Relaxed structures from a DFT study of C on Si's site at the Si core of the basal 30° Shockley partial in SiC (P63mc)

They can include metastable forms and reference structures, such as a clean host or a free molecule. Learned potentials proposed many of the starting structures, and made any amorphous part.

The defect in the dipole's cell (C449Si447), relaxed in r2SCAN:
896
Lattice="19.1785 -20.1684 -0.681 18.2296 20.1684 0.7312 0 0 12.3107" pbc="T T T"
Si 11.867 0.265 0.047
Si 20.817 -2.204 0.133
C 15.395 -0.331 0.087
C 17.274 -17.952 0.191
Si 20.837 -17.325 0.196
C 20.89 -15.434 0.249
C 20.896 -5.357 0.242
Si 19.105 -4.732 0.229
C 19.051 -2.837 0.159
C 24.431 -2.803 0.184
Si 15.491 -2.22 0.194
Si 26.208 -2.139 0.196
C 15.557 -15.432 0.286
Si 19.116 -14.805 0.26
C 19.142 -12.911 0.291
C 24.489 -12.925 0.314
Si 15.589 -12.287 0.325
Si 20.923 -12.289 0.291
C 15.595 -10.404 0.325
C 20.933 -10.4 0.302
Si 17.371 -9.772 0.302
Si 22.713 -9.763 0.323
C 17.363 -7.88 0.284
C 22.705 -7.863 0.317
Si 15.584 -7.262 0.299
Si 20.918 -7.247 0.283
C 15.563 -5.377 0.272
Si 13.782 -4.756 0.312
Si 24.471 -4.699 0.278
C 13.742 -2.863 0.276
Si 10.249 -2.318 0.338
C 13.811 -12.903 0.365
Si 26.278 -12.307 0.359
C 10.261 -10.391 0.428
C 26.283 -10.403 0.384
Si 12.041 -9.776 0.376
C 12.036 -7.893 0.357
Si 10.255 -7.286 0.418
Si 26.283 -7.212 0.392
C 10.25 -5.413 0.422
C 26.279 -5.301 0.358
Si 28.066 -9.768 0.451
C 28.065 -7.856 0.477
Si 8.479 -4.784 0.496
Si 29.894 -4.699 0.543
C 8.486 -2.906 0.536
C 31.673 -5.35 0.597
C 29.94 -2.801 0.603
Si 8.665 0.249 0.592
C 3.219 -2.842 0.666
Si 4.998 -2.219 0.651
Si 31.755 -2.19 0.69
C 5.073 -0.325 0.749
C 31.883 -0.294 0.836
Si 3.325 0.316 0.777
Si 35.424 0.326 0.837
Si 30.145 0.346 0.91
C 3.425 2.206 0.874
Si 7.047 2.789 0.938
C 8.845 2.116 0.989
C 30.206 2.244 1.025
Si 33.743 2.848 0.961
C 7.084 4.687 0.996
Si 5.297 5.34 0.964
Si 28.483 2.972 1.142
Si 10.691 5.298 1.122
Si 32.022 5.376 1.07
C 10.678 7.213 1.124
C 28.495 4.828 1.164
Si 26.714 5.42 1.241
C 26.714 7.297 1.232
Si 12.465 7.853 1.206
Si 28.495 7.904 1.173
C 12.461 9.754 1.216
Si 24.928 10.399 1.228
C 24.929 12.281 1.224
Si 12.471 12.923 1.248
C 24.999 2.251 1.316
C 12.492 4.684 1.259
C 23.183 4.752 1.323
Si 16.076 5.349 1.328
Si 21.405 5.371 1.343
C 16.051 7.246 1.284
C 21.385 7.264 1.31
Si 17.827 7.876 1.305
Si 23.155 7.896 1.285
C 17.817 9.765 1.293
C 23.15 9.776 1.266
Si 14.246 10.39 1.262
Si 19.596 10.399 1.293
C 14.252 12.291 1.282
C 19.603 12.293 1.3
Si 17.827 12.916 1.308
Si 23.159 12.909 1.27
C 17.853 14.806 1.339
C 23.174 14.793 1.301
Si 16.081 15.441 1.339
Si 21.41 15.433 1.337
Si 25.073 0.35 1.437
C 14.339 2.189 1.422
C 19.706 2.213 1.428
Si 12.521 2.786 1.354
Si 17.917 2.835 1.427
Si 23.224 2.863 1.372
C 17.864 4.725 1.359
C 16.133 17.337 1.4
Si 17.924 17.968 1.417
C 23.342 -0.301 1.527
Si 19.807 0.317 1.535
C 18.005 19.866 1.495
C 18.059 -0.324 1.575
Si 14.452 0.298 1.601
C 19.935 -17.95 1.723
Si 18.17 -17.323 1.74
C 16.394 -2.848 1.732
C 21.729 -2.828 1.696
Si 18.15 -2.213 1.686
Si 23.5 -2.186 1.689
C 12.662 -0.352 1.695
C 18.22 -15.434 1.794
Si 16.451 -14.802 1.825
Si 21.792 -14.81 1.805
Si 18.255 -12.287 1.834
C 18.261 -10.401 1.839
Si 20.039 -9.771 1.838
C 14.697 -7.882 1.848
C 20.031 -7.876 1.825
Si 18.249 -7.255 1.817
C 18.226 -5.368 1.78
C 23.58 -5.338 1.819
Si 16.442 -4.741 1.793
Si 21.78 -4.725 1.776
C 27.206 -2.722 1.816
Si 12.828 -2.234 1.808
C 16.477 -12.911 1.855
C 21.814 -12.913 1.855
Si 12.934 -12.275 1.918
Si 23.597 -12.291 1.856
C 12.932 -10.398 1.908
C 23.607 -10.396 1.868
Si 14.707 -9.773 1.868
Si 25.39 -9.76 1.914
C 25.386 -7.849 1.92
Si 12.915 -7.267 1.884
Si 23.596 -7.233 1.86
C 12.895 -5.38 1.868
Si 11.114 -4.758 1.944
Si 27.19 -4.655 1.904
Si 9.367 -9.775 1.975
C 9.363 -7.899 1.962
Si 7.59 -7.276 2.022
Si 28.963 -7.224 2.034
C 7.598 -5.4 2.046
C 11.067 -2.832 1.952
C 28.974 -5.318 2.051
Si 5.838 -4.749 2.106
Si 7.664 -2.258 2.118
Si 29.052 -2.159 2.144
Si 32.581 -4.721 2.16
C 5.875 -2.854 2.164
C 32.633 -2.823 2.227
Si 2.348 -2.205 2.216
C 7.825 -0.365 2.196
Si 34.433 -2.198 2.266
C 2.42 -0.31 2.294
Si 0.669 0.326 2.317
Si 6.024 0.29 2.278
Si 27.636 0.549 2.348
C 34.524 -0.301 2.366
Si 32.765 0.332 2.402
C 6.123 2.177 2.445
Si 4.342 2.823 2.43
C 29.276 -0.292 2.454
C 32.849 2.223 2.496
C 4.391 4.715 2.489
Si 9.777 2.729 2.62
Si 31.096 2.863 2.567
C 9.784 4.648 2.626
C 31.131 4.752 2.616
Si 7.992 5.312 2.561
C 7.989 7.224 2.59
C 27.622 2.368 2.705
Si 29.375 5.419 2.696
C 29.385 7.296 2.706
Si 9.78 7.85 2.655
C 9.782 9.755 2.68
Si 11.565 10.392 2.746
Si 25.853 2.917 2.825
C 25.83 4.79 2.798
Si 13.392 5.329 2.8
Si 24.056 5.396 2.845
C 13.371 7.231 2.76
C 24.046 7.281 2.821
Si 15.151 7.866 2.811
Si 20.494 7.884 2.846
Si 25.821 7.903 2.778
C 15.142 9.759 2.807
C 20.486 9.77 2.83
C 25.817 9.777 2.759
Si 16.924 10.394 2.829
Si 22.263 10.402 2.81
C 11.567 12.3 2.772
C 16.931 12.292 2.842
C 22.268 12.291 2.812
Si 15.152 12.916 2.831
Si 20.495 12.916 2.839
C 11.604 2.137 2.896
C 22.356 2.227 2.931
C 15.189 4.713 2.868
C 20.527 4.735 2.894
Si 18.745 5.36 2.89
C 18.721 7.254 2.85
C 15.178 14.809 2.862
C 20.517 14.803 2.87
Si 18.749 15.438 2.888
C 18.795 17.333 2.945
C 26.054 -0.249 2.99
Si 22.446 0.332 3.047
C 17.037 2.204 2.975
Si 15.238 2.823 2.95
Si 20.577 2.846 2.953
C 15.404 -0.336 3.132
C 20.699 -0.315 3.093
Si 17.15 0.308 3.089
C 19.05 -2.839 3.24
Si 20.814 -2.203 3.214
C 17.275 -17.949 3.272
Si 20.839 -17.32 3.277
C 20.891 -15.423 3.339
Si 19.116 -14.8 3.338
C 15.564 -5.378 3.346
C 20.894 -5.365 3.324
Si 19.105 -4.735 3.309
C 13.743 -2.868 3.333
C 24.447 -2.792 3.262
Si 15.492 -2.225 3.259
Si 26.236 -2.12 3.28
Si 11.79 0.255 3.296
C 15.562 -15.43 3.367
C 13.823 -12.902 3.448
C 19.141 -12.908 3.365
C 24.461 -12.92 3.411
Si 15.608 -12.288 3.41
Si 20.913 -12.281 3.416
Si 26.268 -12.306 3.447
C 15.599 -10.404 3.402
C 20.932 -10.399 3.378
Si 17.374 -9.774 3.379
Si 22.713 -9.767 3.402
C 12.035 -7.893 3.434
C 17.365 -7.882 3.361
C 22.706 -7.869 3.393
Si 15.586 -7.263 3.377
Si 20.918 -7.26 3.367
C 26.281 -5.301 3.435
Si 13.784 -4.759 3.385
Si 24.477 -4.696 3.357
C 10.259 -10.39 3.506
C 26.281 -10.403 3.463
Si 12.04 -9.775 3.453
Si 28.066 -9.769 3.529
Si 10.254 -7.287 3.486
Si 26.282 -7.213 3.47
C 10.248 -5.416 3.493
C 28.064 -7.856 3.555
Si 8.476 -4.79 3.585
Si 29.893 -4.699 3.626
C 8.473 -2.916 3.647
Si 10.228 -2.315 3.599
C 31.672 -5.35 3.675
C 3.22 -2.842 3.737
C 29.936 -2.803 3.694
Si 4.999 -2.219 3.72
Si 31.749 -2.186 3.774
C 5.081 -0.323 3.793
Si 3.328 0.317 3.835
Si 8.591 0.265 3.842
C 31.862 -0.291 3.932
Si 35.426 0.327 3.917
C 3.426 2.208 3.949
Si 30.104 0.353 4.005
Si 7.031 2.807 4.024
Si 33.744 2.85 4.04
Si 5.286 5.348 4.047
C 8.808 2.142 4.086
C 30.207 2.241 4.11
C 7.072 4.7 4.077
Si 32.027 5.376 4.15
C 10.216 -0.505 4.161
Si 28.476 2.927 4.229
C 28.49 4.803 4.246
Si 10.695 5.298 4.197
C 10.685 7.213 4.2
C 12.499 4.689 4.33
Si 26.715 5.414 4.319
C 26.713 7.294 4.31
Si 12.469 7.853 4.283
Si 28.492 7.906 4.252
C 12.462 9.754 4.294
C 23.151 9.776 4.343
Si 14.247 10.39 4.339
Si 24.928 10.4 4.305
C 24.93 12.282 4.3
Si 12.471 12.923 4.326
Si 23.159 12.91 4.346
C 24.999 2.26 4.39
Si 12.535 2.796 4.426
Si 23.225 2.864 4.447
C 17.863 4.724 4.437
C 23.183 4.752 4.4
Si 16.074 5.347 4.406
Si 21.405 5.372 4.42
C 16.05 7.245 4.362
C 21.385 7.264 4.387
Si 17.827 7.875 4.382
Si 23.155 7.896 4.362
C 17.817 9.765 4.37
Si 19.596 10.399 4.37
C 14.252 12.291 4.36
C 19.603 12.293 4.378
Si 17.827 12.916 4.386
C 17.853 14.806 4.417
C 23.174 14.793 4.374
Si 16.081 15.44 4.416
Si 21.41 15.433 4.412
Si 25.113 0.368 4.498
C 14.356 2.19 4.495
C 19.703 2.213 4.507
Si 17.915 2.833 4.506
C 16.134 17.336 4.477
Si 17.923 17.967 4.495
C 23.363 -0.292 4.587
Si 19.797 0.317 4.614
C 18.005 19.863 4.574
C 18.041 -0.323 4.655
Si 14.536 0.296 4.663
C 19.935 -17.958 4.797
Si 18.175 -17.318 4.821
C 16.384 -2.847 4.811
C 21.734 -2.826 4.77
Si 18.144 -2.213 4.764
Si 23.505 -2.178 4.762
C 12.846 -0.367 4.751
C 18.23 -15.422 4.88
Si 16.46 -14.801 4.908
Si 21.768 -14.776 4.912
Si 18.307 -12.281 4.928
C 18.261 -10.402 4.916
C 23.609 -10.396 4.947
Si 14.711 -9.777 4.945
Si 20.048 -9.819 4.931
C 14.707 -7.894 4.924
C 20.038 -7.906 4.915
Si 18.252 -7.268 4.897
Si 23.591 -7.245 4.939
C 12.928 -5.419 4.945
C 18.226 -5.375 4.859
C 23.58 -5.346 4.896
Si 16.439 -4.744 4.871
Si 21.783 -4.724 4.852
C 27.198 -2.732 4.897
Si 12.874 -2.261 4.882
C 16.511 -12.91 4.95
Si 12.933 -12.274 4.993
Si 23.564 -12.284 4.966
C 12.932 -10.396 4.985
Si 25.39 -9.76 4.993
C 9.366 -7.891 5.041
C 25.385 -7.85 4.999
Si 12.932 -7.287 4.961
Si 11.155 -4.837 5.018
Si 27.188 -4.659 4.982
C 11.167 -3.007 5.021
C 21.717 -12.843 5.078
Si 9.367 -9.771 5.054
Si 7.589 -7.277 5.102
Si 28.963 -7.225 5.112
C 7.59 -5.404 5.126
C 28.973 -5.322 5.13
Si 5.829 -4.755 5.184
Si 32.583 -4.722 5.237
C 5.843 -2.868 5.243
Si 7.601 -2.248 5.2
Si 29.023 -2.148 5.223
C 32.638 -2.826 5.303
Si 2.355 -2.206 5.293
Si 34.435 -2.198 5.343
C 7.612 -0.353 5.296
C 2.438 -0.31 5.37
C 34.53 -0.303 5.44
Si 0.676 0.321 5.393
Si 5.925 0.309 5.369
C 29.163 -0.262 5.515
Si 32.776 0.333 5.471
C 6.094 2.197 5.525
Si 4.325 2.844 5.511
C 32.852 2.223 5.573
Si 31.099 2.865 5.641
C 4.372 4.74 5.57
Si 7.997 5.313 5.636
Si 9.796 2.742 5.687
C 9.792 4.655 5.703
C 31.132 4.753 5.692
C 8.001 7.224 5.663
Si 9.787 7.85 5.73
C 27.592 2.372 5.779
Si 29.376 5.421 5.764
C 13.371 7.229 5.839
C 29.384 7.297 5.779
C 9.784 9.756 5.757
C 25.818 9.779 5.836
Si 11.567 10.393 5.823
C 11.568 12.3 5.85
C 10.242 -0.514 5.901
Si 25.838 2.927 5.9
C 15.187 4.712 5.948
C 25.824 4.797 5.878
Si 13.39 5.326 5.881
Si 24.052 5.399 5.923
C 18.721 7.254 5.928
C 24.044 7.284 5.899
Si 15.151 7.865 5.889
Si 20.494 7.884 5.924
Si 25.82 7.904 5.854
C 15.142 9.759 5.884
C 20.486 9.77 5.908
Si 16.924 10.394 5.907
Si 22.263 10.403 5.887
C 16.931 12.291 5.92
C 22.269 12.292 5.889
Si 15.152 12.916 5.908
Si 20.496 12.916 5.917
C 15.179 14.808 5.94
C 20.518 14.804 5.948
C 25.948 -0.287 6.046
C 11.635 2.155 5.956
C 22.36 2.227 6.007
Si 15.234 2.822 6.031
Si 20.579 2.845 6.03
C 20.528 4.734 5.971
Si 18.746 5.36 5.967
Si 18.75 15.438 5.966
C 18.798 17.334 6.023
Si 22.457 0.332 6.114
Si 27.59 0.553 6.142
C 17.034 2.204 6.057
C 15.395 -0.333 6.242
C 20.707 -0.315 6.166
Si 11.867 0.265 6.202
Si 17.145 0.309 6.186
C 17.274 -17.95 6.346
C 19.052 -2.84 6.314
C 24.431 -2.805 6.34
Si 15.493 -2.222 6.349
Si 20.817 -2.205 6.288
Si 20.835 -17.338 6.35
C 20.888 -15.461 6.405
C 15.559 -15.433 6.441
Si 19.156 -14.774 6.415
C 19.341 -12.844 6.445
C 20.926 -12.283 6.447
C 17.362 -7.886 6.439
Si 20.918 -7.256 6.438
C 15.564 -5.378 6.427
C 20.896 -5.364 6.397
Si 19.107 -4.737 6.384
Si 24.471 -4.702 6.433
C 13.742 -2.864 6.432
Si 26.207 -2.14 6.352
C 13.818 -12.903 6.52
C 24.502 -12.92 6.469
Si 15.601 -12.286 6.481
C 20.931 -10.602 6.457
C 15.596 -10.404 6.48
C 26.286 -10.402 6.539
Si 12.039 -9.774 6.531
Si 17.372 -9.776 6.457
Si 22.694 -9.814 6.478
C 12.034 -7.892 6.512
C 22.689 -7.895 6.472
Si 15.584 -7.263 6.454
Si 26.282 -7.213 6.547
C 26.28 -5.302 6.514
Si 13.783 -4.757 6.467
Si 10.249 -2.317 6.493
C 10.26 -10.391 6.583
Si 28.068 -9.767 6.606
C 28.065 -7.856 6.632
Si 10.254 -7.285 6.573
C 10.25 -5.413 6.577
Si 8.479 -4.783 6.652
Si 29.895 -4.699 6.699
C 8.485 -2.904 6.691
Si 8.664 0.251 6.748
C 31.673 -5.35 6.752
C 3.219 -2.843 6.821
C 29.94 -2.801 6.759
Si 4.998 -2.219 6.806
Si 31.754 -2.19 6.845
C 5.072 -0.325 6.904
Si 3.325 0.315 6.933
C 31.882 -0.295 6.992
Si 35.424 0.326 6.992
C 3.424 2.205 7.029
Si 30.144 0.345 7.065
C 8.843 2.118 7.145
Si 7.045 2.793 7.093
Si 33.743 2.848 7.116
Si 5.299 5.348 7.12
C 30.204 2.243 7.181
C 7.084 4.69 7.151
Si 32.024 5.375 7.225
Si 7.107 7.864 7.196
Si 28.482 2.971 7.298
C 28.494 4.827 7.319
Si 10.694 5.298 7.278
C 10.685 7.213 7.279
Si 28.492 7.904 7.328
C 12.494 4.684 7.414
Si 26.713 5.42 7.396
C 16.051 7.246 7.439
C 26.712 7.297 7.388
Si 12.469 7.853 7.362
Si 23.155 7.896 7.44
C 12.462 9.754 7.371
C 17.817 9.765 7.448
C 23.15 9.776 7.422
Si 14.247 10.39 7.417
Si 19.596 10.399 7.448
Si 24.928 10.399 7.384
C 14.252 12.291 7.437
C 24.929 12.281 7.379
Si 12.471 12.924 7.404
Si 23.159 12.909 7.425
C 24.999 2.251 7.471
Si 12.522 2.786 7.509
Si 23.224 2.863 7.527
C 17.865 4.725 7.514
C 23.183 4.751 7.478
Si 16.076 5.349 7.483
Si 21.405 5.371 7.498
C 21.385 7.264 7.465
Si 17.827 7.876 7.46
C 19.603 12.293 7.455
Si 17.827 12.916 7.464
C 17.853 14.806 7.495
C 23.174 14.793 7.456
Si 16.081 15.44 7.494
Si 21.41 15.433 7.493
Si 25.073 0.35 7.592
C 14.339 2.189 7.578
C 19.706 2.213 7.583
Si 17.917 2.835 7.582
C 16.133 17.336 7.555
Si 17.923 17.967 7.572
C 18.059 -0.325 7.73
C 23.342 -0.301 7.681
Si 19.807 0.317 7.69
C 18.004 19.862 7.65
C 21.714 -12.847 7.811
C 21.729 -2.829 7.85
Si 18.151 -2.214 7.841
Si 23.5 -2.186 7.843
C 12.662 -0.352 7.85
Si 14.452 0.297 7.755
C 19.932 -17.957 7.876
Si 18.174 -17.316 7.889
C 18.229 -15.419 7.939
Si 21.77 -14.781 7.917
C 18.23 -5.376 7.935
Si 16.444 -4.745 7.948
Si 21.781 -4.726 7.929
C 16.395 -2.851 7.888
Si 16.459 -14.8 7.974
C 16.51 -12.91 7.993
Si 18.306 -12.281 7.974
Si 23.564 -12.285 7.969
C 18.261 -10.402 7.995
C 23.608 -10.397 8.023
Si 14.706 -9.772 8.022
Si 20.049 -9.82 7.977
C 14.696 -7.882 8.002
C 20.04 -7.907 7.965
Si 12.915 -7.267 8.039
Si 18.254 -7.268 7.968
Si 23.591 -7.246 8.013
C 12.895 -5.38 8.023
C 23.579 -5.347 7.971
C 27.207 -2.723 7.971
Si 12.828 -2.235 7.963
Si 12.932 -12.275 8.068
C 12.931 -10.398 8.062
Si 9.366 -9.775 8.131
Si 25.39 -9.761 8.067
C 9.363 -7.899 8.118
C 25.384 -7.851 8.074
Si 11.114 -4.758 8.099
Si 27.19 -4.656 8.058
C 11.067 -2.832 8.107
Si 7.59 -7.276 8.178
Si 28.964 -7.224 8.189
C 7.598 -5.4 8.201
C 28.975 -5.318 8.206
Si 5.838 -4.749 8.261
Si 32.581 -4.721 8.315
C 5.875 -2.854 8.319
Si 7.664 -2.256 8.273
Si 29.052 -2.159 8.299
C 32.633 -2.823 8.383
Si 2.348 -2.206 8.371
Si 34.433 -2.198 8.421
C 7.823 -0.363 8.352
C 2.42 -0.311 8.449
Si 6.022 0.293 8.433
C 34.523 -0.302 8.52
Si 0.667 0.322 8.472
Si 27.636 0.549 8.503
C 29.275 -0.293 8.61
Si 32.764 0.332 8.557
C 6.119 2.183 8.6
Si 4.335 2.833 8.583
C 4.378 4.733 8.638
C 32.848 2.222 8.65
Si 31.095 2.862 8.721
Si 7.995 5.312 8.714
C 8.001 7.223 8.74
Si 9.777 2.729 8.775
C 9.787 4.647 8.781
C 31.13 4.751 8.769
Si 29.374 5.418 8.85
Si 9.787 7.85 8.809
C 9.784 9.756 8.835
C 27.621 2.368 8.861
C 13.372 7.231 8.916
C 29.383 7.296 8.859
Si 25.82 7.903 8.933
C 25.817 9.777 8.914
Si 11.567 10.393 8.901
C 11.568 12.301 8.927
Si 25.853 2.917 8.981
C 15.189 4.713 9.023
C 20.527 4.734 9.049
C 25.829 4.79 8.954
Si 13.393 5.329 8.955
Si 18.745 5.36 9.046
Si 24.056 5.396 9.001
C 18.72 7.254 9.006
C 24.045 7.281 8.977
Si 15.152 7.866 8.966
Si 20.494 7.884 9.002
C 15.142 9.759 8.962
C 20.486 9.77 8.985
Si 16.924 10.394 8.985
Si 22.263 10.402 8.965
C 16.931 12.292 8.998
C 22.268 12.291 8.967
Si 15.152 12.916 8.986
Si 20.495 12.915 8.995
C 15.178 14.809 9.018
C 20.517 14.803 9.026
Si 18.749 15.438 9.043
C 26.054 -0.249 9.146
C 11.604 2.136 9.051
C 17.037 2.204 9.131
C 22.357 2.227 9.086
Si 15.238 2.823 9.105
Si 20.577 2.845 9.108
C 18.795 17.332 9.101
C 20.699 -0.315 9.248
Si 17.15 0.308 9.244
Si 22.446 0.332 9.202
C 15.404 -0.336 9.287
C 17.275 -17.947 9.42
Si 20.839 -17.32 9.421
C 19.05 -2.839 9.394
C 24.447 -2.793 9.415
Si 15.492 -2.225 9.413
Si 20.814 -2.204 9.368
Si 26.235 -2.12 9.435
C 15.561 -15.429 9.514
C 20.892 -15.422 9.469
Si 19.116 -14.799 9.492
C 19.14 -12.908 9.528
C 24.462 -12.921 9.526
Si 15.606 -12.287 9.548
Si 20.912 -12.281 9.477
C 20.931 -10.4 9.536
Si 17.374 -9.774 9.534
C 17.366 -7.882 9.515
Si 15.586 -7.263 9.531
Si 20.918 -7.261 9.511
C 15.564 -5.378 9.501
C 20.894 -5.366 9.473
Si 13.784 -4.759 9.539
Si 19.105 -4.736 9.462
Si 24.477 -4.697 9.508
C 13.743 -2.868 9.488
Si 11.791 0.255 9.451
C 13.822 -12.902 9.592
Si 26.268 -12.307 9.582
C 15.598 -10.404 9.553
C 26.281 -10.404 9.615
Si 12.04 -9.775 9.607
Si 22.712 -9.768 9.555
C 12.035 -7.893 9.589
C 22.706 -7.869 9.552
Si 10.254 -7.287 9.641
Si 26.282 -7.213 9.623
C 10.248 -5.416 9.648
C 26.281 -5.302 9.589
C 10.259 -10.39 9.661
Si 28.066 -9.769 9.683
C 28.064 -7.856 9.709
Si 8.476 -4.79 9.74
C 31.672 -5.35 9.83
Si 29.893 -4.7 9.781
C 8.473 -2.916 9.802
C 29.936 -2.803 9.849
Si 10.228 -2.316 9.753
C 3.22 -2.842 9.893
Si 4.999 -2.219 9.875
Si 31.749 -2.185 9.93
C 5.081 -0.323 9.948
Si 3.328 0.317 9.989
Si 8.591 0.265 9.997
C 31.862 -0.291 10.088
Si 35.426 0.328 10.069
C 3.427 2.209 10.102
Si 30.104 0.353 10.16
C 8.808 2.141 10.241
Si 7.031 2.807 10.178
Si 33.744 2.851 10.192
C 7.073 4.7 10.229
Si 5.286 5.348 10.193
C 10.216 -0.505 10.315
C 30.207 2.241 10.265
Si 32.026 5.376 10.3
Si 28.476 2.927 10.384
C 28.489 4.803 10.4
Si 10.695 5.298 10.352
C 10.685 7.212 10.356
Si 12.469 7.853 10.439
Si 28.492 7.906 10.406
C 12.462 9.753 10.449
C 24.999 2.26 10.546
C 12.499 4.689 10.485
Si 26.715 5.414 10.474
C 16.05 7.245 10.518
C 21.385 7.264 10.543
C 26.713 7.294 10.465
Si 17.826 7.875 10.538
Si 23.155 7.896 10.517
C 17.817 9.765 10.526
C 23.151 9.776 10.499
Si 14.247 10.39 10.495
Si 19.596 10.399 10.526
Si 24.928 10.4 10.461
C 14.252 12.291 10.515
C 19.603 12.293 10.533
C 24.93 12.282 10.456
Si 12.471 12.923 10.481
Si 17.827 12.916 10.542
Si 23.159 12.91 10.501
C 23.174 14.793 10.529
C 14.356 2.19 10.65
Si 12.535 2.796 10.581
Si 23.225 2.864 10.602
C 17.863 4.724 10.592
C 23.183 4.752 10.555
Si 16.074 5.347 10.562
Si 21.405 5.372 10.575
C 17.853 14.806 10.573
Si 16.081 15.44 10.572
Si 21.41 15.433 10.568
C 16.134 17.336 10.633
C 23.363 -0.293 10.742
Si 25.113 0.367 10.653
C 19.704 2.213 10.662
Si 17.915 2.833 10.661
Si 17.923 17.967 10.651
C 18.004 19.863 10.73
C 18.041 -0.323 10.81
Si 14.536 0.296 10.818
Si 19.797 0.317 10.77
C 21.733 -2.826 10.924
Si 18.143 -2.212 10.919
Si 23.505 -2.179 10.915
C 12.847 -0.367 10.906
C 19.938 -17.95 10.95
Si 18.171 -17.323 10.97
C 18.22 -15.434 11.025
Si 21.789 -14.806 11.024
C 21.812 -12.911 11.034
Si 18.247 -7.255 11.049
C 18.222 -5.367 11.013
C 23.581 -5.339 11.048
Si 16.437 -4.74 11.026
Si 21.782 -4.724 11.005
C 16.383 -2.845 10.967
Si 12.874 -2.261 11.037
Si 16.451 -14.802 11.056
C 16.476 -12.91 11.088
Si 12.934 -12.274 11.144
Si 18.255 -12.287 11.068
Si 23.596 -12.292 11.078
C 12.933 -10.397 11.139
C 18.26 -10.401 11.073
C 23.607 -10.396 11.101
Si 14.711 -9.779 11.099
Si 20.038 -9.771 11.07
Si 25.39 -9.76 11.146
C 14.708 -7.895 11.079
C 20.03 -7.876 11.056
Si 12.932 -7.287 11.116
Si 23.597 -7.233 11.092
C 12.929 -5.419 11.1
Si 27.187 -4.659 11.137
C 27.197 -2.732 11.052
Si 9.368 -9.771 11.209
C 9.366 -7.891 11.196
C 25.387 -7.848 11.152
Si 11.155 -4.838 11.173
C 11.167 -3.008 11.176
Si 7.589 -7.278 11.257
Si 28.963 -7.226 11.267
C 7.59 -5.405 11.281
C 28.972 -5.322 11.285
Si 5.829 -4.755 11.339
Si 32.583 -4.722 11.392
C 5.843 -2.868 11.398
Si 2.355 -2.205 11.449
Si 7.601 -2.25 11.355
Si 29.023 -2.148 11.378
C 32.638 -2.826 11.458
Si 34.435 -2.197 11.498
C 7.613 -0.356 11.452
C 2.439 -0.309 11.525
Si 0.677 0.325 11.547
Si 5.928 0.305 11.524
C 34.53 -0.301 11.594
Si 32.777 0.334 11.625
C 29.163 -0.262 11.671
C 6.099 2.191 11.68
C 32.853 2.224 11.727
Si 4.332 2.835 11.665
C 4.385 4.722 11.72
Si 9.796 2.742 11.842
Si 31.1 2.865 11.795
C 31.133 4.754 11.845
Si 7.994 5.312 11.79
C 7.991 7.224 11.813
C 27.593 2.372 11.934
C 9.79 4.655 11.857
Si 29.377 5.421 11.918
C 29.385 7.297 11.932
Si 9.781 7.849 11.883
C 9.782 9.755 11.912
C 25.824 4.797 12.033
Si 13.389 5.326 12.036
C 13.369 7.229 11.995
Si 15.15 7.865 12.045
Si 25.821 7.904 12.01
C 15.141 9.758 12.04
C 25.818 9.779 11.992
Si 11.566 10.392 11.978
Si 22.263 10.403 12.043
C 11.567 12.3 12.005
C 22.269 12.292 12.044
C 10.243 -0.515 12.056
C 11.635 2.155 12.111
Si 25.838 2.927 12.055
C 15.187 4.712 12.104
C 20.528 4.734 12.126
Si 18.746 5.359 12.123
Si 24.053 5.399 12.078
C 18.721 7.254 12.083
C 24.045 7.284 12.054
Si 20.494 7.884 12.079
C 20.486 9.77 12.063
Si 16.924 10.394 12.062
C 16.931 12.291 12.076
Si 15.152 12.916 12.064
Si 20.496 12.916 12.072
C 15.179 14.808 12.095
C 20.518 14.804 12.103
Si 18.75 15.439 12.121
C 25.948 -0.286 12.202
C 17.034 2.204 12.213
C 22.36 2.227 12.163
Si 15.234 2.822 12.186
Si 20.579 2.845 12.185
C 18.799 17.334 12.179
C 20.708 -0.315 12.321
Si 17.145 0.309 12.342
Si 22.457 0.332 12.269
Si 27.59 0.553 12.297
